Calculated properties

[r2SCAN] Ti4CuN2 (Cmcm): B_0 = 205 GPa